DFT results

According to DFT-r2SCAN, phosphorus impurity at the CSL Σ9 (221)[1-10] symmetric tilt boundary in fcc iridium (Ir-site substitution at the site of greatest compression, GB area per solute 0.89 nm²) (remark: this method missed its lab check) has a ΔE_seg (bulk Ir substitutional reference, negative = exothermic segregation) of -0.18 eV.